First-principles data

[a collision-limit estimate on ωB97M-V//PBE0-D3(BJ)] gas-phase reaction Ru(cod)(CO)3 → Ru(CO)3 + cod, cod: 1,5-cyclooctadiene (remark: not checked against measurements): log₁₀ of the upper-bound high-pressure-limit rate coefficient in s⁻¹ at 200 °C = -6.5, log₁₀ of the upper-bound high-pressure-limit rate coefficient in s⁻¹ at 300 °C = -1.8, log₁₀ of the upper-bound high-pressure-limit rate coefficient in s⁻¹ at 400 °C = 1.5
[a collision-limit estimate on ωB97M(2)//PBE0-D3(BJ)] the gas-phase reaction GaH2Ph → GaH2 + Ph (remark: not checked against measurements): log₁₀ of the upper-bound high-pressure-limit rate coefficient in s⁻¹ at 200 °C = -22.7, log₁₀ of the upper-bound high-pressure-limit rate coefficient in s⁻¹ at 300 °C = -15.5, log₁₀ of the upper-bound high-pressure-limit rate coefficient in s⁻¹ at 400 °C = -10.5
[a collision-limit estimate on r2SCAN-D4//PBE0-D3(BJ)] the gas-phase reaction GeMe3(vinyl) → GeMe3 + vinyl (remark: not checked against measurements): log₁₀ of the upper-bound high-pressure-limit rate coefficient in s⁻¹ at 200 °C = -18.5, log₁₀ of the upper-bound high-pressure-limit rate coefficient in s⁻¹ at 300 °C = -12.0, log₁₀ of the upper-bound high-pressure-limit rate coefficient in s⁻¹ at 400 °C = -7.4
[a collision-limit estimate on ωB97M(2)//PBE0-D3(BJ)] gas-phase reaction BEt → B + Et (remark: not checked against measurements): log₁₀ of the upper-bound high-pressure-limit rate coefficient in s⁻¹ at 200 °C = -23.7, log₁₀ of the upper-bound high-pressure-limit rate coefficient in s⁻¹ at 300 °C = -16.6, log₁₀ of the upper-bound high-pressure-limit rate coefficient in s⁻¹ at 400 °C = -11.6
[a collision-limit estimate on PBE0-D3(BJ)] gas-phase reaction ZnEt2(NMe3) → ZnEt2 + NMe3 (remark: not checked against measurements; at the collision or kT/h limit): log₁₀ of the upper-bound high-pressure-limit rate coefficient in s⁻¹ at 200 °C = 13.0
[a collision-limit estimate on PBE0-D3(BJ)] gas-phase reaction GeMe3(NEt2) → GeMe3 + NEt2 (remark: not checked against measurements): log₁₀ of the upper-bound high-pressure-limit rate coefficient in s⁻¹ at 200 °C = -12.8, log₁₀ of the upper-bound high-pressure-limit rate coefficient in s⁻¹ at 300 °C = -7.2, log₁₀ of the upper-bound high-pressure-limit rate coefficient in s⁻¹ at 400 °C = -3.2
[a collision-limit estimate on r2SCAN-D4//PBE0-D3(BJ)] gas-phase reaction BiF2 → BiF + F (remark: not checked against measurements; spin-orbit coupling is treated only roughly): log₁₀ of the upper-bound high-pressure-limit rate coefficient in s⁻¹ at 200 °C = -25.2, log₁₀ of the upper-bound high-pressure-limit rate coefficient in s⁻¹ at 300 °C = -18.1, log₁₀ of the upper-bound high-pressure-limit rate coefficient in s⁻¹ at 400 °C = -13.1
[a collision-limit estimate on r2SCAN-D4//PBE0-D3(BJ)] gas-phase reaction W(NEtMe)6 → W(NEtMe)5 + NEtMe (remark: not checked against measurements): log₁₀ of the upper-bound high-pressure-limit rate coefficient in s⁻¹ at 200 °C = -0.5, log₁₀ of the upper-bound high-pressure-limit rate coefficient in s⁻¹ at 300 °C = 3.5, log₁₀ of the upper-bound high-pressure-limit rate coefficient in s⁻¹ at 400 °C = 6.2
[a collision-limit estimate on CCSD(T)//PBE0-D3(BJ)] gas-phase reaction PCl2(hmds) → PCl2 + hmds, hmds: bis(trimethylsilyl)amido (remark: not checked against measurements): log₁₀ of the upper-bound high-pressure-limit rate coefficient in s⁻¹ at 200 °C = -18.5, log₁₀ of the upper-bound high-pressure-limit rate coefficient in s⁻¹ at 300 °C = -11.6, log₁₀ of the upper-bound high-pressure-limit rate coefficient in s⁻¹ at 400 °C = -6.8
[a collision-limit estimate on ωB97M(2)//PBE0-D3(BJ)] gas-phase reaction SnCl3(OiPr) → SnCl3 + OiPr (remark: not checked against measurements): log₁₀ of the upper-bound high-pressure-limit rate coefficient in s⁻¹ at 200 °C = -16.2, log₁₀ of the upper-bound high-pressure-limit rate coefficient in s⁻¹ at 300 °C = -9.9, log₁₀ of the upper-bound high-pressure-limit rate coefficient in s⁻¹ at 400 °C = -5.5
[a collision-limit estimate on ωB97M-V//PBE0-D3(BJ)] gas-phase reaction GaF3(NH2Me) → GaF3 + MeNH2 (remark: not checked against measurements): log₁₀ of the upper-bound high-pressure-limit rate coefficient in s⁻¹ at 200 °C = -0.6, log₁₀ of the upper-bound high-pressure-limit rate coefficient in s⁻¹ at 300 °C = 2.6, log₁₀ of the upper-bound high-pressure-limit rate coefficient in s⁻¹ at 400 °C = 4.8
[a collision-limit estimate on CCSD(T)//PBE0-D3(BJ)] gas-phase reaction TiCl(OiPr)3 → TiCl(OiPr)2 + OiPr (remark: not checked against measurements): log₁₀ of the upper-bound high-pressure-limit rate coefficient in s⁻¹ at 200 °C = -26.1, log₁₀ of the upper-bound high-pressure-limit rate coefficient in s⁻¹ at 300 °C = -18.0, log₁₀ of the upper-bound high-pressure-limit rate coefficient in s⁻¹ at 400 °C = -12.3
[a collision-limit estimate on CCSD(T)//PBE0-D3(BJ)] gas-phase reaction GaCl2 → GaCl + Cl (remark: not checked against measurements): log₁₀ of the upper-bound high-pressure-limit rate coefficient in s⁻¹ at 200 °C = -4.7, log₁₀ of the upper-bound high-pressure-limit rate coefficient in s⁻¹ at 300 °C = -1.2, log₁₀ of the upper-bound high-pressure-limit rate coefficient in s⁻¹ at 400 °C = 1.3
[a collision-limit estimate on ωB97M(2)//PBE0-D3(BJ)] gas-phase reaction TeH(CF3) → TeH + CF3 (remark: not checked against measurements; spin-orbit coupling is treated only roughly): log₁₀ of the upper-bound high-pressure-limit rate coefficient in s⁻¹ at 200 °C = -6.6, log₁₀ of the upper-bound high-pressure-limit rate coefficient in s⁻¹ at 300 °C = -2.5, log₁₀ of the upper-bound high-pressure-limit rate coefficient in s⁻¹ at 400 °C = 0.4
[a collision-limit estimate on r2SCAN-D4//PBE0-D3(BJ)] gas-phase reaction Cu(hfac)2(NCMe) → Cu(hfac)2 + MeCN, NCMe: acetonitrile, hfac: hexafluoroacetylacetonato (remark: not checked against measurements; at the collision or kT/h limit): log₁₀ of the upper-bound high-pressure-limit rate coefficient in s⁻¹ at 300 °C = 13.1
[a collision-limit estimate on ωB97M-V//PBE0-D3(BJ)] gas-phase reaction Nb(iBu)Cl4 → NbCl4 + iBu (remark: not checked against measurements): log₁₀ of the upper-bound high-pressure-limit rate coefficient in s⁻¹ at 200 °C = 4.0, log₁₀ of the upper-bound high-pressure-limit rate coefficient in s⁻¹ at 300 °C = 6.9, log₁₀ of the upper-bound high-pressure-limit rate coefficient in s⁻¹ at 400 °C = 8.9
[a collision-limit estimate on ωB97M(2)//PBE0-D3(BJ)] gas-phase reaction Mg(SMe)2 → Mg(SMe) + SMe (remark: not checked against measurements): log₁₀ of the upper-bound high-pressure-limit rate coefficient in s⁻¹ at 200 °C = -15.2, log₁₀ of the upper-bound high-pressure-limit rate coefficient in s⁻¹ at 300 °C = -9.3, log₁₀ of the upper-bound high-pressure-limit rate coefficient in s⁻¹ at 400 °C = -5.2
[a collision-limit estimate on PBE0-D3(BJ)] the gas-phase reaction Hf(NMe2)3(NSi2H6) → Hf(NMe2)3 + NSi2H6, NSi2H6: disilylamido (remark: not checked against measurements): log₁₀ of the upper-bound high-pressure-limit rate coefficient in s⁻¹ at 200 °C = -32.8, log₁₀ of the upper-bound high-pressure-limit rate coefficient in s⁻¹ at 300 °C = -23.6, log₁₀ of the upper-bound high-pressure-limit rate coefficient in s⁻¹ at 400 °C = -17.2
[a collision-limit estimate on r2SCAN-D4//PBE0-D3(BJ)] gas-phase reaction Bi(vinyl)3 → Bi(vinyl)2 + vinyl (remark: not checked against measurements): log₁₀ of the upper-bound high-pressure-limit rate coefficient in s⁻¹ at 200 °C = -3.5, log₁₀ of the upper-bound high-pressure-limit rate coefficient in s⁻¹ at 300 °C = 0.5, log₁₀ of the upper-bound high-pressure-limit rate coefficient in s⁻¹ at 400 °C = 3.3
[a collision-limit estimate on r2SCAN-D4//PBE0-D3(BJ)] gas-phase reaction ZrCl3(Me-amd) → ZrCl3 + Me-amd, Me-amd: N,N'-dimethylacetamidinato (remark: not checked against measurements): log₁₀ of the upper-bound high-pressure-limit rate coefficient in s⁻¹ at 200 °C = -29.6, log₁₀ of the upper-bound high-pressure-limit rate coefficient in s⁻¹ at 300 °C = -21.1, log₁₀ of the upper-bound high-pressure-limit rate coefficient in s⁻¹ at 400 °C = -15.2
[a collision-limit estimate on CCSD(T)//PBE0-D3(BJ)] gas-phase reaction ReCl(CO)5 → ReCl(CO)4 + CO (remark: not checked against measurements): log₁₀ of the upper-bound high-pressure-limit rate coefficient in s⁻¹ at 200 °C = 5.1, log₁₀ of the upper-bound high-pressure-limit rate coefficient in s⁻¹ at 300 °C = 7.4, log₁₀ of the upper-bound high-pressure-limit rate coefficient in s⁻¹ at 400 °C = 9.0
[a collision-limit estimate on PBE0-D3(BJ)] gas-phase reaction SnCl3(OMe) → SnCl2(OMe) + Cl (remark: not checked against measurements): log₁₀ of the upper-bound high-pressure-limit rate coefficient in s⁻¹ at 200 °C = -20.5, log₁₀ of the upper-bound high-pressure-limit rate coefficient in s⁻¹ at 300 °C = -13.9, log₁₀ of the upper-bound high-pressure-limit rate coefficient in s⁻¹ at 400 °C = -9.3
[a collision-limit estimate on PBE0-D3(BJ)] the gas-phase reaction ReCp(CO)2(NH3) → ReCp(CO)(NH3) + CO (remark: not checked against measurements): log₁₀ of the upper-bound high-pressure-limit rate coefficient in s⁻¹ at 200 °C = -13.6, log₁₀ of the upper-bound high-pressure-limit rate coefficient in s⁻¹ at 300 °C = -8.0, log₁₀ of the upper-bound high-pressure-limit rate coefficient in s⁻¹ at 400 °C = -4.1
[a collision-limit estimate on CCSD(T)//PBE0-D3(BJ)] gas-phase reaction ScCl3(NMe3) → ScCl3 + NMe3 (remark: not checked against measurements): log₁₀ of the upper-bound high-pressure-limit rate coefficient in s⁻¹ at 200 °C = -2.7, log₁₀ of the upper-bound high-pressure-limit rate coefficient in s⁻¹ at 300 °C = 1.0, log₁₀ of the upper-bound high-pressure-limit rate coefficient in s⁻¹ at 400 °C = 3.5
[a collision-limit estimate on CCSD(T)//PBE0-D3(BJ)] gas-phase reaction GeF2Cl2 → GeF2Cl + Cl (remark: not checked against measurements): log₁₀ of the upper-bound high-pressure-limit rate coefficient in s⁻¹ at 200 °C = -25.4, log₁₀ of the upper-bound high-pressure-limit rate coefficient in s⁻¹ at 300 °C = -17.9, log₁₀ of the upper-bound high-pressure-limit rate coefficient in s⁻¹ at 400 °C = -12.7
[a collision-limit estimate on ωB97M(2)//PBE0-D3(BJ)] the gas-phase reaction VCl3I → VCl3 + I (remark: not checked against measurements): log₁₀ of the upper-bound high-pressure-limit rate coefficient in s⁻¹ at 200 °C = -4.5, log₁₀ of the upper-bound high-pressure-limit rate coefficient in s⁻¹ at 300 °C = -0.9, log₁₀ of the upper-bound high-pressure-limit rate coefficient in s⁻¹ at 400 °C = 1.7
[a collision-limit estimate on r2SCAN-D4//PBE0-D3(BJ)] gas-phase reaction CoCp(CO)(NH3) → CoCp(NH3) + CO (remark: not checked against measurements; a ground state's spin is unsure): log₁₀ of the upper-bound high-pressure-limit rate coefficient in s⁻¹ at 200 °C = -0.5, log₁₀ of the upper-bound high-pressure-limit rate coefficient in s⁻¹ at 300 °C = 2.6, log₁₀ of the upper-bound high-pressure-limit rate coefficient in s⁻¹ at 400 °C = 4.7
[a collision-limit estimate on r2SCAN-D4//PBE0-D3(BJ)] gas-phase reaction TiCp2(NH2)2 → TiCp2(NH2) + NH2 (remark: not checked against measurements): log₁₀ of the upper-bound high-pressure-limit rate coefficient in s⁻¹ at 200 °C = -6.6, log₁₀ of the upper-bound high-pressure-limit rate coefficient in s⁻¹ at 300 °C = -2.3, log₁₀ of the upper-bound high-pressure-limit rate coefficient in s⁻¹ at 400 °C = 0.7
[a collision-limit estimate on ωB97M-V//PBE0-D3(BJ)] gas-phase reaction SnF4(PMe3) → SnF4 + PMe3 (remark: not checked against measurements): log₁₀ of the upper-bound high-pressure-limit rate coefficient in s⁻¹ at 200 °C = 3.5, log₁₀ of the upper-bound high-pressure-limit rate coefficient in s⁻¹ at 300 °C = 6.1, log₁₀ of the upper-bound high-pressure-limit rate coefficient in s⁻¹ at 400 °C = 7.9
[a collision-limit estimate on CCSD(T)//PBE0-D3(BJ)] gas-phase reaction AlCl2(NCO) → AlCl2 + NCO (remark: not checked against measurements): log₁₀ of the upper-bound high-pressure-limit rate coefficient in s⁻¹ at 200 °C = -36.9, log₁₀ of the upper-bound high-pressure-limit rate coefficient in s⁻¹ at 300 °C = -27.3, log₁₀ of the upper-bound high-pressure-limit rate coefficient in s⁻¹ at 400 °C = -20.5
[a collision-limit estimate on ωB97M-V//PBE0-D3(BJ)] gas-phase reaction SbH2(OEt) → SbH2 + OEt (remark: not checked against measurements): log₁₀ of the upper-bound high-pressure-limit rate coefficient in s⁻¹ at 200 °C = -10.0, log₁₀ of the upper-bound high-pressure-limit rate coefficient in s⁻¹ at 300 °C = -4.9, log₁₀ of the upper-bound high-pressure-limit rate coefficient in s⁻¹ at 400 °C = -1.4
[a collision-limit estimate on r2SCAN-D4//PBE0-D3(BJ)] gas-phase reaction GaH2Cl → GaH2 + Cl (remark: not checked against measurements): log₁₀ of the upper-bound high-pressure-limit rate coefficient in s⁻¹ at 200 °C = -32.4, log₁₀ of the upper-bound high-pressure-limit rate coefficient in s⁻¹ at 300 °C = -23.9, log₁₀ of the upper-bound high-pressure-limit rate coefficient in s⁻¹ at 400 °C = -18.0